First-principles data

r²SCAN+rVV10 predicts that a vacuum-separated Hf0.5Zr0.5O2 (101) slab containing 8 cation planes and constructed from the non-centrosymmetric orthorhombic structure (space group Pca2_1) (each surface takes up 1 O as peroxide per 37 Å² cell, polar direction c, Hf and Zr ordered in alternate layers) (remark: not checked against measurements; includes the effect of the field from its faces' net charge; it may have no barrier to the lower form; only metastable) has an excess normal force per unit width per face along the 5.04 Å cell edge (positive in tension) of -3.64 N/m, a half the slab's total excess 2D stress perpendicular to the 5.04 Å lattice vector (tensile positive) of 3.07 N/m and an absolute off-diagonal in-plane component of the excess stress tensor per face, with one axis along the 5.04 Å cell edge of 0.35 N/m.